At the r2SCAN level, migration of the phosphorus interstitial in NiSi (Pnma) (ground state P on an Si site with that Si atom ejected, highest saddle for diffusion in the (001) plane, P coordinated by 4 Ni and 2 Si, host Ni relaxed off lattice sites) shows a shortest phosphorus-nickel distance of 2.01 angstrom, a shortest phosphorus-silicon distance of 2.16 angstrom and a distance from P to the nearest ideal Ni lattice site (vacant) of 0.94 angstrom.